Computed values

Task: estimate the r2SCAN result for an O atom (bonded to 5 Zn; to 4 Zn without the defect; 2.70 Å from the defect) at an O vacancy (charge 0; the missing O was bonded to 4 Zn; nearest metals Zn at 1.6 Å, Zn at 1.8 Å, Zn at 1.8 Å, Zn at 2.2 Å and Zn at 2.7 Å) in a-In-Zn-O (cation ratio In:Zn = 1:5) (remark: not checked against measurements; a learned potential made the glass; it may ionize in a larger cell; with the core hole its sign may differ).
Answer: initial-state O 1s binding-energy shift (relative to its element's mean in the defect-free film) 0.22 eV and initial-state O 1s binding-energy shift (relative to the same atom without the defect) 0.15 eV